Calculated properties

r2SCAN predicts that AlB2-type B₂Ta (space group P6/mmm, no. 191) has a magnetic moment of 0.0 Bohr magnetons per atom.
r2SCAN gives SrHf3N4 (space group R-3m) a magnetic moment of 0.0 Bohr magnetons per atom.